DFT results

Within optB88-vdW, the (0001) facet of MoPt3Pd3 in P63/m (9.0 Å film) (remark: doubtful: it includes the strain energy of another functional's geometry) is found to have a surface energy of 1.9 J/m².

The (110) facet of CrIr in P4/mmm (9.3 Å film) was studied in PET-OMat-S (machine-learned potential), where its surface energy equals 2.9 J/m².